DFT results

Zn substituting for Hg in HgGeF6 (R-3) (1 in 4) was studied in DFT-HSE06, where its calculated largest spacing between adjacent energy levels near the Fermi level equals 5.067 eV and its calculated HOMO-LUMO gap equals 5.067 eV.
Within DFT-PBEsol, the (110) surface of AgCu5Zn4 (P4/mmm) (4.2 Å film) (remark: doubtful: the cells may differ in a second way, such as a distortion that only some of them made, so their differences needn't come from the stated change) is found to have a density of electronic states g(E) within roughly 0.2 eV on either side of the Fermi level of 0.403 states/eV per atom.